First-principles data

When B on Ga's site next to Sc on Ga's site in wurtzite GaN (space group P63mc) (charge +1, Cs symmetry, local vibrational mode: the highest of 8, mainly a stretch of N-B) is calculated with r²SCAN, the change in harmonic wavenumber when the defect's boron-11 atom is replaced by boron-10 is 32.9 1/cm and the isotopic shift in harmonic frequency on replacing ¹⁴N with ¹⁵N at a site 1.49 Å from the defect's B is -8.6 1/cm.
When the Ti_Mo–O_S pair in 2H-MoS₂ (space group P6₃/mmc) (2H polytype, at the measured lattice, charge -2, Cs symmetry, local vibrational mode: the highest of 3) is calculated with r²SCAN, the harmonic wavenumber shift Δν on substituting ¹⁸O for ¹⁶O at the defect's oxygen site is -25.1 1/cm.
We ran r²SCAN on a pair made of a vanadium-for-silicon substitution and a magnesium-for-silicon substitution in 4H-SiC (space group P6₃mc) (4H polytype, charge +1, Cs symmetry, local vibrational mode: the 3rd highest of 4, mostly of atoms other than the defect's Mg, in a phonon gap) (remark: its lab check passed, but had no case like this) and found that its ¹²C→¹³C isotope shift of the harmonic frequency for one C atom 2.15 Å from the defect's Mg is -4.9 1/cm.
When a vacancy of W next to interstitial H in 2H-WS2 (space group P63/mmc) (2H polytype, at the measured lattice, charge 0, Cs symmetry, local vibrational mode: the 2nd highest of 3, a bend or wag of H across its bond to S) is calculated with r²SCAN, the harmonic frequency shift on replacing the defect's hydrogen with deuterium is -197.3 1/cm, the harmonic H/D frequency ratio with the defect's H replaced by D is 1.384 and the Δω_harm (³²S → ³⁴S, one S at 1.35 Å from the defect H atom) is -0.7 1/cm.
We ran r²SCAN on the Hᵢ–Al_Ti pair in antiferrodistortive SrTiO₃ (charge 0, C1 but nearly Cs symmetry, local vibrational mode: the 3rd highest of 3, a bend or wag of H across its bond to O) (remark: the perfect host has unstable modes in r2SCAN; may lie within the host's longitudinal optical band) and found that its ¹⁶O → ¹⁸O isotope shift of the harmonic frequency for a nearby O atom is -5.3 1/cm.
When Al on Y's site next to N on O's site in cubic Y2O3 (space group Ia-3) (charge +3, C1 symmetry, local vibrational mode: the highest of 6) is calculated with r²SCAN (remark: its lab check passed, but had no case like this), the isotopic shift in harmonic frequency on replacing the defect's ¹⁴N with ¹⁵N is -19.2 1/cm.
When the N_O–C_O pair in α-Al₂O₃ (charge +1, C1 symmetry, local vibrational mode: the only one, mainly a stretch of N-C) is calculated with r²SCAN (remark: its lab check passed, but had no case like this; the ground state's spin is unsure), the harmonic vibrational frequency shift on substituting ¹³C for the defect's ¹²C is -26.8 1/cm and the isotopic shift in harmonic frequency on replacing the defect's ¹⁴N with ¹⁵N is -16.9 1/cm.
We ran r²SCAN on the Si_In–Cd_In pair in zinc-blende InP (space group F4̄3m) (charge 0, Cs symmetry, local vibrational mode: the 3rd highest of 8 found about its light atoms) (remark: further local modes may be missing) and found that its isotopic shift Δν in the harmonic approximation (³⁰Si relative to ²⁸Si at the Si atom of the defect) is -7.9 1/cm.
When Mg on Zn's site next to Si on Zn's site in wurtzite ZnO (space group P63mc) (charge +2, Cs symmetry, local vibrational mode: the 2nd highest of 9 found about its light atoms) is calculated with r²SCAN (remark: its lab check passed, but had no case like this; further local modes may be missing), the isotopic shift Δν in the harmonic approximation (³⁰Si relative to ²⁸Si at the Si atom of the defect) is -12.7 1/cm.
When the Sc_Al–B_Al pair in wurtzite AlN (space group P6₃mc) (charge +1, Cs symmetry, local vibrational mode: the 2nd highest of 2) is calculated with r²SCAN, the change in harmonic wavenumber when the defect's boron-11 atom is replaced by boron-10 is 28.0 1/cm.
When the Ge_La–Al_La pair in hexagonal La₂O₃ (charge -3, at a 4-fold site of O, C1 symmetry, local vibrational mode: the highest of 4, mainly a stretch of O-Al) is calculated with r²SCAN (remark: its lab check passed, but had no case like this), the ¹⁶O → ¹⁸O isotope shift of the harmonic frequency for an O atom 1.75 Å from the defect Al atom is -21.7 1/cm.
We ran r²SCAN on Al on Ge's site next to interstitial Li in diamond-cubic Ge (space group Fd-3m) (at the measured lattice, charge 0, C3v symmetry, local vibrational mode: the highest of 4, shared by the defect's Al and Li) and found that its Δω_harm (⁷Li → ⁶Li at the defect) is 10.3 1/cm.